Task: estimate the scalar-relativistic CCSD(T) result for a neutral Xe atom interacting with a neutral Au atom in vacuum (lowest-energy state found, with respect to the isolated atoms) (remark: not checked against measurements).
Answer: interaction energy (0.45 Å apart) 6315.9 eV, interaction energy (0.5 Å apart) 4582.1 eV, interaction energy (0.6 Å apart) 2575.5 eV, interaction energy (0.7 Å apart) 1497.0 eV, interaction energy (1 Å apart) 362.2 eV and interaction energy (1.1 Å apart) 231.2 eV

Task: estimate the scalar-relativistic r²SCAN result for a neutral Ca atom interacting with a neutral In atom in vacuum (lowest-energy state found, with respect to the isolated atoms) (remark: not checked against measurements).
Answer: interaction energy (0.25 Å apart) 10133.9 eV, interaction energy (0.3 Å apart) 6698.7 eV, interaction energy (0.35 Å apart) 4512.5 eV, interaction energy (0.4 Å apart) 3167.3 eV, interaction energy (0.45 Å apart) 2297.0 eV and interaction energy (0.5 Å apart) 1713.4 eV